formula  space group  method  volume [Å³ per atom]
Zr5Pt2Cu3In3Sn2  C2  r2SCAN+rVV10  20.4
HgPd3  P63/mmc  r²SCAN  16.2
PtW2  P4/nmm  LDA  15.2
Mn15O16  Immm  r2SCAN+U  11.1
GaS3Si  P1  r2SCANh  22.9
Ca2Cl2FI2Li  P-1  r2SCAN+rVV10  31.4
Ag2PtS3  C2/m  r2SCAN+rVV10  19.8
Mg2Ni2Ta2O9  P-3c1  HSE  10.7
BiTa3Te5  Cm  r2SCAN+D4  27.0
X2-Sc2SiO5  C2/c  r²SCAN  11.7
CsKLi4SSe2  P4/nmm  HSE  22.9
B12Ca2O21Sr  Pmn21  r²SCAN  8.2
Nd(NH2SO3)3·2H2O  P-1  r2SCAN+D4  10.1
Se3Si2  R-3  optB86b-vdW  26.2
O7Pb2Rh2  Fd-3m  r²SCAN  11.9
GaIr2Ta  P4/mmm  r²SCAN  15.1